Simulation summary

r²SCAN+rVV10 run on KMo₃Te₃ in #176, (314̄0) face finished: workfunction = 3.55 eV
r²SCAN+rVV10 run on CsK₄Bi₄ in #12, (0 0 1) face finished: surface formation energy = 0.25 J m-2
r²SCAN run on Cu16Zn7FeSn8S32 in I-4 finished: formation energy = -0.56 eV atom⁻¹
r²SCAN run on Sc₂Mg₂C in #166 finished: mean atomic volume = 20.1 A^3/atom
r²SCANh run on Zn8GeSi7Sb4As12 in P1 finished: mean atomic volume = 22.9 A^3/atom
r²SCAN run on B20 cobalt monosilicide in #198, S in an interstitial position (Sᵢ) (remark: with the framework broken) finished: binding energy (BE) of one additional S atom = -6.61 eV
r²SCAN+rVV10 run on CoGe₃S₈F₄₈ in #12 finished: formation energy = -2.02 eV atom⁻¹
r²SCAN+rVV10 run on Zn₂BeO₃ in #9, (1 0 1) face finished: surface formation energy = 1.42 J m-2
r²SCAN, against HSE06's band edges run on Ba₂Bi₂O₅ in #14, Ni in an interstitial position (Niᵢ) finished: depth of the donor charge transition level from the CBM = 0.78 eV, ionisation energy of the defect's deepest level with respect to the closer band edge = 1.36 eV
HSE run on ZnAlSbTe in Pmn21 finished: calculated energy band gap = 2.11 eV
r²SCAN run on IrAsSe in P213, (201) surface finished: surface formation energy = 1.63 J m-2
r²SCAN run on Pd₃As in #82, H in an interstitial position (Hᵢ) finished: binding energy (BE) of one additional H atom = 0.18 eV, change in cell volume induced by one extra hydrogen atom = 3.6 Å^3, difference in total cell magnetic moment (with minus without one interstitial H atom) = 0.00 μ_B